DFT results

With r²SCAN, we obtain for CdGe3Li6S4Se4Te2 (#7) a ΔH_f of -0.91 eV/atom.

With r²SCAN, we obtain for the (331) surface of beta1-AlCu3 (#225) a WF of 4.61 eV.

With r²SCAN, we obtain for the (010) surface of Ce2O10Rb2Ti3 (#64) an E_surf of 0.15 J m-2.

With HSE06+D3, we obtain for BiCuF8 (#14) a calculated direct band gap of 3.56 eV, a calculated E_g (with SOC) of 3.55 eV, a calculated density of 5.13 g/cc and a signed distance to the hull of all other phases (positive above) of 13 meV/atom.